Calculated properties

At the r²SCAN+rVV10 level, CuSe2Br (P21/c) shows a one-dimensional rms displacement of Cu atoms at 298 K of 0.149 Å, a one-dimensional rms displacement of Se atoms at 298 K of 0.135 Å and a one-dimensional rms displacement of Br atoms at 298 K of 0.150 Å.

According to r²SCAN + spin-orbit coupling, Ba$_{3}$As$_{2}$P (P$\bar{6}$2m) (remark: The undoped crystal's own electrons and holes change the coefficient by 10 μV/K or more up to 10¹⁸ per cm³ at 600 K and up to 10²⁰ at 900 K, and the second set's often at heavier doping and lower temperature too. Those values, of which some even have their sign reversed, hang on the gap, and on giving electrons and holes the same relaxation time. r2SCAN usually makes a gap too narrow. HSE06 gives these bands a gap of 0.91 eV) has an intrinsic conductivity normalised by the relaxation time τ at 300 K of 2.1e-05 ×10¹⁸ per Ω m s, an intrinsic conductivity normalised by the relaxation time τ at 600 K of 0.024 ×10¹⁸ per Ω m s and an intrinsic conductivity normalised by the relaxation time τ at 900 K of 0.35 ×10¹⁸ per Ω m s.